Q: What does r2SCAN give for BiGaO3 in P21/c?
A: The volume per atom is 14 Å^3/atom.